Simulation summary

| formula | symmetry | case | functional | remark | calculated direct band gap [eV] |
|---|---|---|---|---|---|
| rhombohedral yttrium indium gallium nitride YIn₃GaN₅ | No. 160 | - | r2SCAN-L | - | 0.405 |
| CaSnP2O8 | C2/m | - | revTPSS | - | 4.091 |
| tetragonal gallium aluminum arsenide Ga₂AlAs₃ | No. 119 | -1% biaxial strain in the (001) plane | PBEsol | - | 0.879 |
| monoclinic SrSnHgO₂Br₂ | No. 8 | on the lattice of SrSnHgO2Cl2 | PBEsol | - | 2.112 |
| cubic TiIrZnAl intermetallic | No. 216 | - | r2SCAN+D3(BJ)-ATM | - | 1.080 |
| rhombohedral potassium indium chloride KInCl₃ | No. 146 | - | HSEsol | - | 3.309 |
| GaAl5P3Bi3 | Pmm2 | - | SCAN0 | doubtful | 0.807 |
| rhombohedral TeO₃ (tellurium trioxide) | No. 167 | - | HSE12 | - | 3.614 |